First-principles data

HSE06 gives a near-interface oxygen vacancy at SiO2/4H-SiC(1-100) (0.4 Å into the amorphous SiO2 from interface 1, at a site bonded to 2 Si, Fermi level at the VBM of 4H-SiC, against O2 molecules) (remark: one site in one model; its rebonding leaves an atom further out short of a bond; involves a charge that breaks a bond of the interface's own; not checked against measurements) a formation energy (q = -1) of 8.02 eV and a formation energy (q = -2) of 11.26 eV.
rev-vdW-DF2 predicts that CH3CHI adsorbed on the MeCp-precovered Rh(111) surface (1.9 MeCp/nm²) (A = 1.57 nm²) (remark: this method missed its lab check on clean surfaces; an adsorbed state may be short-lived) has a formation energy (gas-phase references: CH4, HI, H2) of 1.13 eV.
rev-vdW-DF2 predicts that AlH3Cl adsorbed on θ-CuAl2(101) (Al/Cu-terminated) (remark: this method missed its lab check; some starts fell apart, so it may be short-lived) has a formation energy, ΔE_form, using solid Al, HCl gas and H2 gas as references of -1.57 eV.
DD-PBE0 gives O_i in a-In-Zn-O (In:Zn = 2:1) (site hosting a peroxide (O₂²⁻) unit at defect charge 0, one O lying 2.11 and 2.23 Å from two In, the other 1.97 Å from Zn and 2.20 Å from In, electron chemical potential at the CBM, ½O2 reference state) (remark: a learned potential made the glass; not checked against measurements, and a related check on crystals missed; a single hole may be bound too weakly; one site in one model; includes a lasting rearrangement of the glass) a defect formation energy, q = -1 of -0.06 eV.
RPBE//rev-vdW-DF2 predicts that CH on N-precovered Ir(111) (3.9 N/nm²) (A = 1.03 nm²) (remark: the same calculation in rev-vdW-DF2 missed its lab check on clean surfaces) has a ΔE_f [CH4(g)/H2(g) reference] of 1.24 eV and a weakening of adsorption relative to the clean surface (positive if weaker) of 0.42 eV.
HSE06 gives interstitial O near the HfO2/Si(001) interface (0.6 Å into the Si from interface 2, the lower (001) face of Si against HfO2, bonded to 2 Si at charge +2, bonded to 2 Si at charge 0, Fermi level at the VBM of Si, against O2 molecules) (remark: one site in one model; not checked against measurements) a formation energy (q = +2) of -4.65 eV, a formation energy (q = +1) of -3.58 eV and a formation energy (q = 0) of -3.91 eV.
RPBE//rev-vdW-DF2 predicts that CH3CC on Al/Ni-terminated NiAl(110) with 5.3 preadsorbed Al(CH3) per nm² (A = 0.94 nm²) (remark: the same calculation in rev-vdW-DF2 missed its lab check on clean surfaces) has a ΔE_f [CH4(g)/H2(g) reference] of 4.83 eV and a weakening of adsorption relative to the clean surface (positive if weaker) of 0.31 eV.
HSE06 gives W_In near the a-HfO2/a-In3GaZn2O8 interface (0.7 Å into the amorphous In3GaZn2O8 from interface 2, at a site bonded to 6 O, Fermi level at the VBM of amorphous In3GaZn2O8, against bcc W and tetragonal In) (remark: one site in one model; not converged with the cell's size; a hybrid's energy for a metal is a doubtful reference; not checked against measurements) a formation energy (q = +2) of -5.14 eV.
RPBE//rev-vdW-DF2 predicts that Al(CH3)/D0_23-ZrAl3(110) (Al-terminated) (remark: the same calculation in rev-vdW-DF2 missed its lab check) has a formation energy, ΔE_form, using solid Al, CH4 gas and H2 gas as references of 0.35 eV.
r2SCAN gives N_O near the a-HfO2/a-InGa3Zn2O8 interface (0.1 Å into the amorphous InGa3Zn2O8 from interface 1, at a site bonded to 2 Hf + 1 In, Fermi level at the VBM of amorphous InGa3Zn2O8, against N2 molecules and O2 molecules) (remark: one site in one model; includes a wider rearrangement of the stack; not converged with the cell's size; not checked against measurements) a formation energy (q = +5) of -4.08 eV, a formation energy (q = +4) of -3.01 eV, a formation energy (q = +3) of -1.76 eV, a formation energy (q = +2) of 0.26 eV and a formation energy (q = -1) of 6.40 eV.
r2SCAN gives O interstitial near the amorphous SiO2/amorphous InGaZnO4 interface (host a-InGaZnO4, depth from interface 1: 3.7 Å, bonded neighbors: 1 O at q = +2, 2 Ga and 1 In at q = -2, Fermi level: VBM of a-InGaZnO4, reservoir: O2 molecules) (remark: one site in one model; its depth differs with its charge; not checked against measurements) a formation energy (q = -1) of 2.32 eV.
HSE06 predicts that N on O's site near the interface of amorphous Al2O3 on amorphous InGaZn4O7 (5.2 Å into the amorphous Al2O3 from interface 1, at a site bonded to 3 Al, Fermi level at the VBM of amorphous InGaZn4O7, against N2 molecules and O2 molecules) (remark: one site in one model; not checked against measurements) has a formation energy (q = +1) of 2.85 eV, a formation energy (q = 0) of 4.96 eV and a formation energy (q = -1) of 7.00 eV.